Calculated properties

Ru(EtCp)2 adsorbed on bare Ir(111), molecular adsorption, coverage 0.98 nm⁻² | vdW-DF2 (remark: the same calculation in r2SCAN+rVV10 missed its lab check; partly dissociated, with a bond stretched by over 18%; at best metastable, as a reacted form is lower in r2SCAN+rVV10) | adsorption energy E_ads (negative = exothermic) -0.91 eV
Cp adsorbed on Si-terminated PtSi(011) (axes b < a < c) | r2SCAN+rVV10//rev-vdW-DF2 (remark: the same calculation in rev-vdW-DF2 missed its lab check) | formation energy with CH4(g) and H2(g) as reference states 5.26 eV